formula & system & method & remark & result \\
\hline
a shorted capacitor of polar (Pca21) Hf0.5Zr0.5O2 (001) between Mo(110) electrodes & 8 cation planes thick, ordered alloy, at -2% biaxial strain, bcc Mo strained to fit the film, abrupt single-domain model, polarization counted from cubic fluorite, at the interface that the polarization points away from & r²SCAN+rVV10 & not checked against measurements & distance from the film's outermost cations to the electrode's first plane 2.83 Å; buckling of the electrode's first plane 0.33 Å; Bader charge of the nearer half of the electrode 3.09 e/nm²; mean Bader charge of the film's outermost O -1.24 e; greatest height of the film's O beyond its outermost cations 1.42 Å \\
ferroelectric o-phase (Pca21) Hf0.5Zr0.5O2 (111) layer between two grounded Ru (0001) contacts & 6 cation planes thick, ordered alloy, hcp Ru strained to fit the film, abrupt single-domain model, polarization counted from cubic fluorite, with 1/2 O added for each outermost cation at its top interface, polarized toward the top interface, at the interface that the polarization points away from & r²SCAN+rVV10 & not checked against measurements & distance from the film's outermost cations to the electrode's first plane 2.90 Å; buckling of the electrode's first plane 0.16 Å; Bader charge of the nearer half of the electrode 1.46 e/nm²; mean Bader charge of the film's outermost O -1.24 e; greatest height of the film's O beyond its outermost cations 1.00 Å \\
a shorted capacitor of tetragonal (P4mm) PbTiO3 (001) between Pt(001) electrodes & 17 cation planes thick, ending in TiO2, fcc Pt strained to fit the film, abrupt single-domain model, at the interface that the polarization points toward & r²SCAN+rVV10 & not checked against measurements & distance from the film's outermost cations to the electrode's first plane 2.05 Å; buckling of the electrode's first plane 0.00 Å; Bader charge of the nearer half of the electrode -2.00 e/nm²; mean Bader charge of the film's outermost O -1.18 e; greatest height of the film's O beyond its outermost cations -0.40 Å \\
metal–ferroelectric–metal stack (P4mm KNbO3 (001) film, RhAl (001) electrodes with Rh termination, short-circuited) & 17 cation planes thick, ending in NbO2, CsCl-type RhAl strained to fit the film, abrupt single-domain model, at the interface that the polarization points toward & r²SCAN+rVV10 & not checked against measurements; the electrode is strained by up to 5.6% & distance from the film's outermost cations to the electrode's first plane 2.03 Å; buckling of the electrode's first plane 0.00 Å; Bader charge of the nearer half of the electrode 0.05 e/nm²; mean Bader charge of the film's outermost O -1.16 e; greatest height of the film's O beyond its outermost cations -0.08 Å \\
short-circuited NbN(110)/Hf0.5Zr0.5O2(001)/NbN(110) capacitor with a ferroelectric Pca2_1 film & 8 cation planes thick, ordered alloy, rock-salt NbN strained to fit the film, abrupt single-domain model, polarization counted from cubic fluorite, at the interface that the polarization points toward & r²SCAN+rVV10 & not checked against measurements; the film reconstructed here & distance from the film's outermost cations to the electrode's first plane 2.18 Å; buckling of the electrode's first plane 0.53 Å; Bader charge of the nearer half of the electrode 0.30 e/nm²; mean Bader charge of the film's outermost O -1.34 e; greatest height of the film's O beyond its outermost cations 0.96 Å \\
short-circuited IrAl(110)/Hf0.5Zr0.5O2(001)/IrAl(110) capacitor with a ferroelectric Pca2_1 film & 8 cation planes thick, ordered alloy, CsCl-type IrAl strained to fit the film, abrupt single-domain model, polarization counted from cubic fluorite, at the interface that the polarization points away from & r²SCAN+rVV10 & not checked against measurements & distance from the film's outermost cations to the electrode's first plane 2.75 Å; buckling of the electrode's first plane 0.43 Å; Bader charge of the nearer half of the electrode 3.64 e/nm²; mean Bader charge of the film's outermost O -1.39 e; greatest height of the film's O beyond its outermost cations 1.42 Å \\
a shorted capacitor of tetragonal (P4mm) KNbO3 (001) between Ru-ended RuAl(001) electrodes & 17 cation planes thick, ending in KO, CsCl-type RuAl strained to fit the film, abrupt single-domain model, at the interface that the polarization points away from & r²SCAN+rVV10 & not checked against measurements; the electrode is strained by up to 5.8% & distance from the film's outermost cations to the electrode's first plane 2.47 Å; buckling of the electrode's first plane 0.44 Å; Bader charge of the nearer half of the electrode 1.89 e/nm²; mean Bader charge of the film's outermost O -1.10 e; greatest height of the film's O beyond its outermost cations 0.35 Å \\
wurtzite AlN(0001) capacitor with Ti(0001) electrodes under short-circuit boundary conditions & 8 cation planes thick, hcp Ti strained to fit the film, single domain, at the interface that the polarization points away from & r²SCAN+rVV10 & not checked against measurements; the electrode is strained by up to 5.9%; an interface reacted & distance from the film's outermost cations to the electrode's first plane 2.08 Å; buckling of the electrode's first plane 0.00 Å; Bader charge of the nearer half of the electrode 26.70 e/nm²; mean Bader charge of the film's outermost N -1.87 e; greatest height of the film's N beyond its outermost cations 3.19 Å \\
ferroelectric o-phase (Pca21) HfO2 (001) layer between two grounded Rh (111) contacts & 8 cation planes thick, fcc Rh strained to fit the film, abrupt single-domain model, polarization counted from cubic fluorite, at the interface that the polarization points toward & r²SCAN+rVV10 & not checked against measurements; the electrode is strained by up to 5.8% & distance from the film's outermost cations to the electrode's first plane 2.45 Å; buckling of the electrode's first plane 0.34 Å; Bader charge of the nearer half of the electrode -1.99 e/nm²; mean Bader charge of the film's outermost O -1.22 e; greatest height of the film's O beyond its outermost cations 0.36 Å \\
wurtzite AlN(0001) film sandwiched between two Pt(111) electrodes under short-circuit boundary conditions & 16 cation planes thick, fcc Pt strained to fit the film, abrupt single-domain model, at the interface that the polarization points away from & r²SCAN+rVV10 & not checked against measurements; an electrode reconstructed & distance from the film's outermost cations to the electrode's first plane 2.64 Å; buckling of the electrode's first plane 0.34 Å; Bader charge of the nearer half of the electrode 1.26 e/nm²; mean Bader charge of the film's outermost N -1.94 e; greatest height of the film's N beyond its outermost cations 0.53 Å \\
t-phase (P42/nmc) HfO2(100) capacitor with shorted top and bottom Mo(110) electrodes & 8 cation planes thick, clamped to the polar phase's lattice, pseudocubic indices, fourfold axis in the plane along the polar phase's long axis, bcc Mo strained to fit the film, abrupt single-domain model, at the narrower of its two interfaces & r²SCAN+rVV10 & not checked against measurements; the film reconstructed here & distance from the film's outermost cations to the electrode's first plane 2.66 Å; buckling of the electrode's first plane 0.29 Å; Bader charge of the nearer half of the electrode 2.01 e/nm²; mean Bader charge of the film's outermost O -1.27 e; greatest height of the film's O beyond its outermost cations 1.24 Å \\
wurtzite AlN(0001) capacitor with Ru(0001) electrodes under short-circuit boundary conditions & 10 cation planes thick, hcp Ru strained to fit the film, abrupt single-domain model, at the interface that the polarization points away from & r²SCAN+rVV10 & not checked against measurements & distance from the film's outermost cations to the electrode's first plane 2.64 Å; buckling of the electrode's first plane 0.05 Å; Bader charge of the nearer half of the electrode 2.91 e/nm²; mean Bader charge of the film's outermost N -2.08 e; greatest height of the film's N beyond its outermost cations 0.61 Å \\
shorted FeCAP made of (001)-oriented Pca21 Hf0.5Zr0.5O2 and (111)-oriented, titanium-terminated TiN electrodes & 8 cation planes thick, ordered alloy, at -1% biaxial strain, rock-salt TiN strained to fit the film, abrupt single-domain model, polarization counted from cubic fluorite, at the interface that the polarization points toward & r²SCAN+rVV10 & not checked against measurements & distance from the film's outermost cations to the electrode's first plane 2.63 Å; buckling of the electrode's first plane 0.28 Å; Bader charge of the nearer half of the electrode 4.35 e/nm²; mean Bader charge of the film's outermost O -1.33 e; greatest height of the film's O beyond its outermost cations 1.50 Å \\
a shorted capacitor of wurtzite AlN (0001) between Zr-ended ZrB2(0001) electrodes & 8 cation planes thick, AlB2-type ZrB2 strained to fit the film, abrupt single-domain model, at the interface that the polarization points toward & r²SCAN+rVV10 & not checked against measurements & distance from the film's outermost cations to the electrode's first plane 2.47 Å; buckling of the electrode's first plane 0.00 Å; Bader charge of the nearer half of the electrode 4.11 e/nm²; mean Bader charge of the film's outermost N -2.42 e; greatest height of the film's N beyond its outermost cations -0.64 Å \\
short-circuited TaN(111)/wz-ZnO(0001)/TaN(111) heterostructure with each electrode terminated by its N plane & 8 cation planes thick, rock-salt TaN strained to fit the film, abrupt single-domain model, at the interface that the polarization points away from & r²SCAN+rVV10 & not checked against measurements; an electrode reconstructed & distance from the film's outermost cations to the electrode's first plane 2.58 Å; buckling of the electrode's first plane 0.00 Å; Bader charge of the nearer half of the electrode 2.12 e/nm²; mean Bader charge of the film's outermost O -1.27 e; greatest height of the film's O beyond its outermost cations 0.66 Å \\
short-circuited TiN(111)/wz-AlN(0001)/TiN(111) heterostructure with each electrode terminated by its Ti plane & 8 cation planes thick, rock-salt TiN strained to fit the film, abrupt single-domain model, at the interface that the polarization points away from & r²SCAN+rVV10 & not checked against measurements & distance from the film's outermost cations to the electrode's first plane 2.62 Å; buckling of the electrode's first plane 0.00 Å; Bader charge of the nearer half of the electrode 5.36 e/nm²; mean Bader charge of the film's outermost N -2.27 e; greatest height of the film's N beyond its outermost cations 0.58 Å \\
a shorted capacitor of wurtzite Al0.86Sc0.14N (0001) between Ru(0001) electrodes & 8 cation planes thick, ordered alloy with zigzag chains of the rarer cation, hcp Ru strained to fit the film, abrupt single-domain model, at the interface that the polarization points toward & r²SCAN+rVV10 & not checked against measurements & distance from the film's outermost cations to the electrode's first plane 2.43 Å; buckling of the electrode's first plane 0.28 Å; Bader charge of the nearer half of the electrode -4.99 e/nm²; mean Bader charge of the film's outermost N -2.30 e; greatest height of the film's N beyond its outermost cations -0.31 Å \\
a shorted capacitor of wurtzite Al0.67Sc0.33N (0001) between Pt(111) electrodes & 16 cation planes thick, ordered alloy with zigzag chains of the rarer cation, fcc Pt strained to fit the film, abrupt single-domain model, at the interface that the polarization points away from & r²SCAN+rVV10 & not checked against measurements & distance from the film's outermost cations to the electrode's first plane 2.57 Å; buckling of the electrode's first plane 0.40 Å; Bader charge of the nearer half of the electrode 0.63 e/nm²; mean Bader charge of the film's outermost N -1.82 e; greatest height of the film's N beyond its outermost cations 0.50 Å \\
polar tetragonal (P4mm) PbTiO3(001) slab between the (001) faces of two short-circuited palladium electrodes & 17 cation planes thick, ending in TiO2, fcc Pd strained to fit the film, abrupt single-domain model, at the interface that the polarization points away from & r²SCAN+rVV10 & not checked against measurements & distance from the film's outermost cations to the electrode's first plane 2.34 Å; buckling of the electrode's first plane 0.00 Å; Bader charge of the nearer half of the electrode 1.60 e/nm²; mean Bader charge of the film's outermost O -1.13 e; greatest height of the film's O beyond its outermost cations 0.27 Å \\
tetragonal-phase (P4mm) PbZr0.5Ti0.5O3(001) with SrO-terminated SrNbO3(001) top and bottom contacts shorted together & 17 cation planes thick, ending in (Zr,Ti)O2, ordered alloy, cubic perovskite SrNbO3 strained to fit the film, abrupt single-domain model, at the interface that the polarization points away from & r²SCAN+rVV10 & not checked against measurements & distance from the film's outermost cations to the electrode's first plane 2.15 Å; buckling of the electrode's first plane 0.45 Å; Bader charge of the nearer half of the electrode 3.35 e/nm²; mean Bader charge of the film's outermost O -1.34 e; greatest height of the film's O beyond its outermost cations 0.37 Å \\
short-circuited TaN(111)/wz-Zn0.67Mg0.33O(0001)/TaN(111) heterostructure with each electrode terminated by its Ta plane & 8 cation planes thick, ordered alloy with zigzag chains of the rarer cation, rock-salt TaN strained to fit the film, single domain, at the interface that the polarization points away from & r²SCAN+rVV10 & not checked against measurements; an interface reacted & distance from the film's outermost cations to the electrode's first plane 2.44 Å; buckling of the electrode's first plane 0.21 Å; Bader charge of the nearer half of the electrode 7.54 e/nm²; mean Bader charge of the film's outermost O -1.36 e; greatest height of the film's O beyond its outermost cations 1.77 Å \\
a shorted capacitor of tetragonal (P4mm) PbTiO3 (001) between RuO2-ended SrRuO3(001) electrodes & 17 cation planes thick, ending in PbO, cubic perovskite SrRuO3 strained to fit the film, abrupt single-domain model, with Sr in place of all the outermost cations at its top interface, polarized away from the top interface, at the interface that the polarization points toward & r²SCAN+rVV10 & not checked against measurements & distance from the film's outermost cations to the electrode's first plane 1.78 Å; buckling of the electrode's first plane 0.08 Å; Bader charge of the nearer half of the electrode -2.47 e/nm²; mean Bader charge of the film's outermost O -1.17 e; greatest height of the film's O beyond its outermost cations -0.24 Å \\
a shorted capacitor of polar (Pca21) Hf0.5Zr0.5O2 (001) between Si-ended CoSi2(001) electrodes & 10 cation planes thick, ordered alloy, fluorite-type CoSi2 strained to fit the film, abrupt single-domain model, polarization counted from cubic fluorite, at the interface that the polarization points away from & r²SCAN+rVV10 & not checked against measurements; the electrode is strained by up to 5.1% & distance from the film's outermost cations to the electrode's first plane 2.85 Å; buckling of the electrode's first plane 0.10 Å; Bader charge of the nearer half of the electrode 4.20 e/nm²; mean Bader charge of the film's outermost O -1.50 e; greatest height of the film's O beyond its outermost cations 1.22 Å \\
short-circuited TaN(111)/wz-GaN(0001)/TaN(111) heterostructure with each electrode terminated by its N plane & 8 cation planes thick, rock-salt TaN strained to fit the film, abrupt single-domain model, at the interface that the polarization points away from & r²SCAN+rVV10 & not checked against measurements; an electrode reconstructed & distance from the film's outermost cations to the electrode's first plane 2.61 Å; buckling of the electrode's first plane 0.00 Å; Bader charge of the nearer half of the electrode 2.85 e/nm²; mean Bader charge of the film's outermost N -1.58 e; greatest height of the film's N beyond its outermost cations 0.66 Å \\
a shorted capacitor of wurtzite GaN (0001) between O-ended IrO2(101) electrodes & 8 cation planes thick, rutile IrO2 strained to fit the film, single domain, at the interface that the polarization points toward & r²SCAN+rVV10 & not checked against measurements; the electrode is strained by up to 5.6%; an interface reacted & distance from the film's outermost cations to the electrode's first plane 1.72 Å; buckling of the electrode's first plane 0.11 Å; Bader charge of the nearer half of the electrode -4.33 e/nm²; mean Bader charge of the film's outermost N -1.59 e; greatest height of the film's N beyond its outermost cations -0.50 Å \\
polar tetragonal (P4mm) BaTiO3(001) slab between the (001) faces of two short-circuited iron electrodes & 17 cation planes thick, ending in TiO2, bcc Fe strained to fit the film, abrupt single-domain model, at the interface that the polarization points away from & r²SCAN+rVV10 & not checked against measurements & distance from the film's outermost cations to the electrode's first plane 2.08 Å; buckling of the electrode's first plane 0.00 Å; Bader charge of the nearer half of the electrode 2.65 e/nm²; mean magnetic moment in the electrode's first plane 2.97 μB; mean Bader charge of the film's outermost O -1.26 e; greatest height of the film's O beyond its outermost cations 0.15 Å \\
metal–ferroelectric–metal stack (P4mm BaTiO3 (001) film, CoAl (001) electrodes with Co termination, short-circuited) & 16 cation planes thick, ending in TiO2 below and BaO above, CsCl-type CoAl strained to fit the film, abrupt single-domain model, polarized away from the top interface, at the interface that the polarization points toward & r²SCAN+rVV10 & not checked against measurements & distance from the film's outermost cations to the electrode's first plane 1.78 Å; buckling of the electrode's first plane 0.00 Å; Bader charge of the nearer half of the electrode 1.05 e/nm²; mean Bader charge of the film's outermost O -1.22 e; greatest height of the film's O beyond its outermost cations -0.10 Å \\
a shorted capacitor of polar (Pca21) ZrO2 (001) between V(110) electrodes & 8 cation planes thick, bcc V strained to fit the film, abrupt single-domain model, polarization counted from cubic fluorite, at the interface that the polarization points toward & r²SCAN+rVV10 & not checked against measurements; the film reconstructed here & distance from the film's outermost cations to the electrode's first plane 2.48 Å; buckling of the electrode's first plane 0.35 Å; Bader charge of the nearer half of the electrode 3.74 e/nm²; mean Bader charge of the film's outermost O -1.36 e; greatest height of the film's O beyond its outermost cations 1.17 Å \\
tetragonal-phase (P4mm) KNbO3(001) with NiO2-terminated LaNiO3(001) top and bottom contacts shorted together & 17 cation planes thick, ending in KO, cubic perovskite LaNiO3 strained to fit the film, abrupt single-domain model, at the interface that the polarization points toward & r²SCAN+rVV10 & not checked against measurements & distance from the film's outermost cations to the electrode's first plane 1.91 Å; buckling of the electrode's first plane 0.24 Å; Bader charge of the nearer half of the electrode -0.23 e/nm²; mean Bader charge of the film's outermost O -1.09 e; greatest height of the film's O beyond its outermost cations -0.10 Å \\
wurtzite GaN(0001) film sandwiched between two Pt(111) electrodes under short-circuit boundary conditions & 8 cation planes thick, fcc Pt strained to fit the film, abrupt single-domain model, at the interface that the polarization points toward & r²SCAN+rVV10 & not checked against measurements & distance from the film's outermost cations to the electrode's first plane 2.33 Å; buckling of the electrode's first plane 0.10 Å; Bader charge of the nearer half of the electrode -3.52 e/nm²; mean Bader charge of the film's outermost N -1.56 e; greatest height of the film's N beyond its outermost cations -0.67 Å \\
wurtzite Al0.67Sc0.33N(0001) film sandwiched between two Al(111) electrodes under short-circuit boundary conditions & 8 cation planes thick, ordered alloy with zigzag chains of the rarer cation, fcc Al strained to fit the film, abrupt single-domain model, with 1/3 H added for each outermost cation at its top interface, polarized toward the top interface, at the interface that the polarization points away from & r²SCAN+rVV10 & not checked against measurements; an electrode reconstructed & distance from the film's outermost cations to the electrode's first plane 2.58 Å; buckling of the electrode's first plane 0.87 Å; Bader charge of the nearer half of the electrode 5.56 e/nm²; mean Bader charge of the film's outermost N -2.29 e; greatest height of the film's N beyond its outermost cations 0.58 Å \\
wurtzite Al0.67Sc0.33N(0001) film sandwiched between two Ta(110) electrodes under short-circuit boundary conditions & 8 cation planes thick, ordered alloy with zigzag chains of the rarer cation, bcc Ta strained to fit the film, single domain, at the interface that the polarization points away from & r²SCAN+rVV10 & not checked against measurements; the electrode is strained by up to 5.2%; an interface reacted & distance from the film's outermost cations to the electrode's first plane 2.42 Å; buckling of the electrode's first plane 0.56 Å; Bader charge of the nearer half of the electrode 7.10 e/nm²; mean Bader charge of the film's outermost N -2.02 e; greatest height of the film's N beyond its outermost cations 3.46 Å \\